crystal & space group & functional & E$_{f}$ [eV per atom] \\
\hline
MgCd3Te4 & P-43m & PBEsol & -0.49 \\